Computed values

Compound  Space group  Theory  Result
NaTiO(AsO4)  P2_1/c  HSE06+D3  calculated direct gap E_g^dir 4.98 eV; volumetric mass density 4.00 g/cm3
CaAgTiNbO6  R3  r2SCAN  calculated direct gap E_g^dir 2.39 eV
InGaS2  Pnma  HSE06  calculated direct gap E_g^dir 2.42 eV
CaTiSiO5  C2/c  HSE06  calculated direct gap E_g^dir 4.80 eV
BiCoMnO5  Pbam  r²SCAN+U  calculated direct gap E_g^dir 0.47 eV
CsScP2Se6  P312  r²SCAN+rVV10  calculated direct gap E_g^dir 2.60 eV
RbBrCl2  P6_3/mmc  HSE06+D3  calculated direct gap E_g^dir 3.68 eV; calculated E_g (with SOC) 3.53 eV; volumetric mass density 3.33 g/cm3; E_compound − E_competing phases 111 meV/atom
VFeCoBe  F-43m  HSE06  calculated direct gap E_g^dir 1.21 eV
B12O15N2  R32  HSE06  calculated direct gap E_g^dir 6.76 eV; volumetric mass density 1.60 g/cm3; E_compound − E_competing phases 37 meV/atom
NaFePtO4  Pmc2_1  r²SCAN+U  calculated direct gap E_g^dir 1.63 eV
TlAlGeO4  Pna2_1  HSE06  calculated direct gap E_g^dir 5.17 eV; volumetric mass density 5.38 g/cm3
ZrTi3O8  P2  HSE06  calculated direct gap E_g^dir 4.40 eV; calculated E_g (with SOC) 4.40 eV; volumetric mass density 4.71 g/cm3; E_compound − E_competing phases 42 meV/atom